DFT results

GeSiTaTi (No. 25), uniaxial strain ε = -2% along [010] | PET-OMat-S (machine-learned potential) | energy difference ΔE with respect to the unstrained lattice 1.613 meV/atom | σ_uniaxial (tensile > 0) -1.657 GPa
HfSSe (Cm) | rVV10 | average Hf-site bond length (6 nearest neighbors) 2.637 Å
hafnium zirconium carbide Hf₄ZrC₅ (No. 139), -1.5% (001) biaxial strain | DFT-PBE | strain perpendicular to the (001) plane 0.634 %
BaHfO₆SrTi (No. 216) | DFT (LDA) | cell volume per atom 12.8 Å^3/atom